Computed values

Compound & Symmetry & Method & Result \\
\hline
CsSr₂Cr₂F₁₁ (cesium strontium chromium fluoride) & I4/mmm, #139 & r2SCAN+U shifted to the HSE06 gap & static refractive index n(0) 1.49; electronic dielectric constant 2.22; optical constant n at 589 nm 1.50; optical anisotropy Δn in the long-wavelength limit 0.002; Δn at 589 nm 0.002; Abbe value 79 \\
Nb4BSe5 & C2/m & DFT (r2SCAN) & DOS(EF) 0.21 per eV per atom \\
TaON & I4₁md, #109 & r2SCAN + spin-orbit coupling & spin splitting of the valence band 2 meV; conduction-electron spin splitting 11 meV; conduction-band spin-splitting coefficient α 0.31 eV Å \\
C₄H₂P₂OCl₄ & P4̄2₁m, #113 & r2SCAN+rVV10 & ΔE_hull 291 meV atom⁻¹; cohesion energy 4.26 eV/atom; density 1.82 g/cm3 \\
LaNi₆As₄ (lanthanum nickel arsenide) & P6̄m2, #187 & DFT (r2SCAN) & unscreened Drude plasma energy 3.25 eV; minimum unscreened plasma energy over polarizations 2.81 eV; ħω of the lowest plasmon 17.29 eV; absorptance averaged over the solar spectrum in the opaque limit 46 %; luminous transmittance of a 10 nm thick film 30 %; hyperbolic bandwidth 0.00 eV \\
ScNiZn & Cmcm & DFT (r2SCAN) & scandium 3d density of states at the Fermi energy per eV per scandium atom 0.79; nickel 3d density of states at the Fermi energy per eV per nickel atom 0.32; zinc 3d density of states at the Fermi energy per eV per zinc atom 0.011 \\
Rb₂TcCl₄F₂ & C2/m, #12 & r2SCAN+rVV10 & mh* along a 3.0 m_0; b-axis hole mass mh,b 7.7 m_0 \\
intermetallic Y₆Ni₂Zn & Immm, #71 & DFT (r2SCAN) & lightness in the CIE L*a*b* color space 79; color coordinate a* 1; CIELAB b* 3; CIE 1976 a,b chroma 3 \\
C₄H₁₄CoN₂O₆P₂ & C2/c, #15 & r2SCAN+rVV10 & nearest-neighbour bond length d(N–H) 1.06 angstrom; nearest-neighbour bond length d(H–C) 1.09 angstrom; nearest-neighbour bond length d(H–P) 1.41 angstrom; nearest-neighbour bond length d(P–O) 1.53 angstrom; nearest-neighbour bond length d(Co–O) 1.94 angstrom \\
K₂LaNb₆Cl₁₈ (potassium lanthanum niobium chloride) & R3̄, #148 & DFT (r2SCAN) & occupied Nb 4d band centre relative to the VBM -3.58 eV; number of 3p electrons per chlorine atom in filled states 5.4; occupied Cl 3p band centre relative to the VBM -5.20 eV \\
Pd3Cu2Al & Cmmm & DFT (r2SCAN) & optical dielectric constant (real part, 633 nm) -9.3; ε″(633 nm) 16 \\
Ca4Ag2AuIn & R-3m & DFT (r2SCAN) & number of 4d electrons per silver atom in filled states 9.9; mean energy of the filled silver 4d states measured from the Fermi level -4.82 eV; number of 5d electrons per gold atom in filled states 9.9; mean energy of the filled gold 5d states measured from the Fermi level -4.67 eV; number of 5s electrons per indium atom in filled states 1.6; mean energy of the filled indium 5s states measured from the Fermi level -5.15 eV \\